Calculated properties

compound  space group  system  functional  remark  result
Zr<sub>2</sub>Si<sub>3</sub>C<sub>5</sub>  R3m, no. 160  -  LDA  doubtful: it includes the strain energy of another functional's geometry  formation energy 0.01 eV/atom
BaAl2HfO6  P4/mmm  at 20 GPa  HSE06@PBE  -  computed band gap 3.92 eV
TiSi<sub>2</sub>O<sub>6</sub>  C222, no. 21  external pressure of 4 GPa  rigid-ion Morse (force field)  -  volume 15.0 Å³/atom
MgV<sub>2</sub>O<sub>4</sub>  Imma, no. 74  sheared by +3% between the [100] and [001] axes  PBE  -  magnetic moment 0.57 μB/atom